Simulation summary

La2MnZnN (P4/mmm) by DFT (r2SCAN) -> mean density of states in a window of roughly ±0.4 eV centred on EF 0.565 states/eV per atom, highest spin moment of any atom 3.135 μB
ZrAuAl2 (P4/mmm), neutral Au vacancy, 32-atom cell by rVV10 -> mean density of states in a window of roughly ±0.4 eV centred on EF 0.457 states/eV per atom
TiSi2 (P3212), Pb substituting for Si, 1 in 18 by DFT (r2SCAN) -> mean density of states in a window of roughly ±0.4 eV centred on EF 0.396 states/eV per atom
NbCo₂Sn (Pmma), neutral Nb-site vacancy (14-fold site), periodic cell with 32 atoms by DFT (LDA) -> mean density of states in a window of roughly ±0.4 eV centred on EF 0.916 states/eV per atom, near-EF spin polarization -8.09 %, total magnetic moment per cell 7.086 μB, highest spin moment of any atom 0.759 μB
W₂V₂S₅Te₃ (Pm) by HSE06+D3(BJ) -> mean density of states in a window of roughly ±0.4 eV centred on EF 0.371 states/eV per atom
Sc₂PdZn₅ (P2₁/m), neutral Pd-site vacancy, periodic cell with 32 atoms by DFT (r2SCAN) -> mean density of states in a window of roughly ±0.4 eV centred on EF 0.421 states/eV per atom
Sr₄SbTe₃ (Pm3̄m), Bi at the Sb position, site fraction 1/4 by AM05 -> mean density of states in a window of roughly ±0.4 eV centred on EF 0.511 states/eV per atom
CuAu2Sn4 (P-1) by optB88-vdW -> mean density of states in a window of roughly ±0.4 eV centred on EF 0.377 states/eV per atom